First-principles data

Zr2TaSeS4Te [Cm] by rev-vdW-DF2 (remark: doubtful: it includes the strain energy of another functional's geometry) -> formation energy -1.37 eV/atom
Gd2Te3 [Pnma], (100) surface, 11.9 Å film by DFT (r2SCAN) -> surface energy γ 0.31 J m-2
Al [Fm-3m], (001) surface, 10.0 Å film by DFT-LDA -> surface energy γ 1.11 J m-2; vs observed: Al (Fm-3m): mean surface energy 0.98 J/m² (crystal-vapor)
Hf4NbC2N3 [Cm] by DFT (PBEsol) -> elastic Debye temperature θD 560.3 K
Hf4ZrRh intermetallic [P4/mmm], (110) facet, 6.8-Å-thick slab by rMS-RPBEl -> calculated energy gap 0.00 eV
ZrNbCN [P3m1] by r²SCAN+rVV10 -> N(E) within ~0.4 eV of EF 0.263 states/eV per atom
Ti4GeN2O [Amm2] by HSEsol -> volume 10.9 Å³/atom
In3GaTeSe3 [Pm] by HSE06+D3(BJ) -> calculated Eg^dir 1.211 eV, direction-averaged hole mass mh (harmonic mean) 0.257 m₀